formula & space group & system & method & result \\
\hline
ScZn2SbO6 & R3 & uniaxially strained by +2.4% along [0001] & MACE-MPA-0 (machine-learned potential) & ΔE vs. the undeformed cell 3.692 meV/atom; uniaxial stress (tension positive) 4.269 GPa \\
tin silicide SnSi3 & Pmmn & (010) in-plane biaxial strain of -0.75% & LDA & ΔE vs. the undeformed cell 1.395 meV/atom; mean in-plane stress σ_∥ (positive = tensile) -1.263 GPa \\
AuCu I & - & uniaxially strained by -1.6% along [001] & EAM (force field) & ΔE vs. the undeformed cell 0.252 meV/atom; uniaxial stress (tension positive) -0.322 GPa \\
germanium diselenide & I-42d & (110) in-plane biaxial strain of +3% & PET-MAD-S 1.6 (machine-learned potential) & ΔE vs. the undeformed cell 6.445 meV/atom; mean in-plane stress σ_∥ (positive = tensile) 1.194 GPa \\
hafnium tin platinum selenide HfSnPt2Se8 & P2/m & uniaxially strained by +1.2% along [100] & MACE-MPA-0+D3(BJ) (machine-learned potential) & ΔE vs. the undeformed cell 0.694 meV/atom; uniaxial stress (tension positive) 0.805 GPa \\
MgLu2GeO6 & R3 & (0001) in-plane biaxial strain of +2.4% & r2SCAN & ΔE vs. the undeformed cell 15.36 meV/atom; mean in-plane stress σ_∥ (positive = tensile) 9.057 GPa \\
In2Ga2As3Sb & P3m1 & +0.8% uniaxial strain along [1-100] & PET-OMAD-S (machine-learned potential) & ΔE vs. the undeformed cell 0.306 meV/atom; uniaxial stress (tension positive) 0.466 GPa \\
Pd & Fm-3m & +1.6% uniaxial strain along [111] & EAM (force field) & ΔE vs. the undeformed cell 2.032 meV/atom; uniaxial stress (tension positive) 2.773 GPa \\
LiLa2AuO2Se2 & P-4m2 & (001) in-plane biaxial strain of +0.8% & PBEsol & ΔE vs. the undeformed cell 0.988 meV/atom; mean in-plane stress σ_∥ (positive = tensile) 1.052 GPa \\
alpha-quartz germanium dioxide & - & (0001) in-plane biaxial strain of +3% & PBEsol & ΔE vs. the undeformed cell 4.891 meV/atom; mean in-plane stress σ_∥ (positive = tensile) 1.844 GPa \\
CdAlSiN3 & P21 & (100) in-plane biaxial strain of -1.5% & PBEsol & ΔE vs. the undeformed cell 5.792 meV/atom; mean in-plane stress σ_∥ (positive = tensile) -5.481 GPa \\
GaAlSb2 & R3m & +2.4% biaxial strain in the (0001) plane, other dimensions held & MS0 & ΔE vs. the undeformed cell 13.77 meV/atom; mean in-plane stress σ_∥ (positive = tensile) 2.884 GPa \\
KAuC2 & P42/mmc & +2.4% biaxial strain in the (001) plane, other dimensions held & WC & ΔE vs. the undeformed cell 18.48 meV/atom; mean in-plane stress σ_∥ (positive = tensile) 4.806 GPa \\
hafnium ruthenium copper silicide HfRuCuSi2 & I-4m2 & (001) in-plane biaxial strain of +1.5% & MACE-MPA-0 (machine-learned potential) & ΔE vs. the undeformed cell 4.230 meV/atom; mean in-plane stress σ_∥ (positive = tensile) 2.953 GPa \\
Ga2AlP2As & I-4m2 & -2.25% biaxial strain in the (001) plane & GFN1-xTB (tight binding) & ΔE vs. the undeformed cell 7.395 meV/atom; mean in-plane stress σ_∥ (positive = tensile) -2.407 GPa \\
magnesium orthovanadate & Cmce & (001) in-plane biaxial strain of +1% & PBEsol & ΔE vs. the undeformed cell 1.444 meV/atom; mean in-plane stress σ_∥ (positive = tensile) 2.066 GPa \\
Ti2AlC & R-3m & -1% biaxial strain in the (11-20) plane & PET-OMat-S (machine-learned potential) & ΔE vs. the undeformed cell 2.704 meV/atom; mean in-plane stress σ_∥ (positive = tensile) -3.127 GPa \\
CsSrH2F & P4/mmm & (001) in-plane biaxial strain of +1% & OFR2 & ΔE vs. the undeformed cell 0.307 meV/atom; mean in-plane stress σ_∥ (positive = tensile) 0.508 GPa \\
BaSrPb4Te6 & C2/m & -3.6% uniaxial strain along [010] & r2SCAN & ΔE vs. the undeformed cell 6.412 meV/atom; uniaxial stress (tension positive) -1.519 GPa \\
Ti3TaNb2W3Al3 & Imm2 & (001) in-plane biaxial strain of -1% & HISS+SOC & ΔE vs. the undeformed cell 2.533 meV/atom; mean in-plane stress σ_∥ (positive = tensile) -2.460 GPa \\
Rb2HfIBr5 & I4mm & shear strain of +0.75% between the [110] and [001] directions & PBEsol & ΔE vs. the undeformed cell 0.048 meV/atom; shear stress τ 0.059 GPa \\
Si3C & Imm2 & (001) in-plane biaxial strain of -4.5% & CHGNet 0.3.0 (machine-learned potential) & ΔE vs. the undeformed cell 29.30 meV/atom; mean in-plane stress σ_∥ (positive = tensile) -7.680 GPa \\
Na2Bi2O2SSe & P4mm & uniaxially strained by -1.5% along [001] & PET-OMAD-S+D3(BJ) (machine-learned potential) & ΔE vs. the undeformed cell 0.990 meV/atom; uniaxial stress (tension positive) -1.141 GPa \\
KTlSeS & Ima2 & uniaxially strained by +2.25% along [010] & r2SCAN & ΔE vs. the undeformed cell 1.479 meV/atom; uniaxial stress (tension positive) 0.731 GPa \\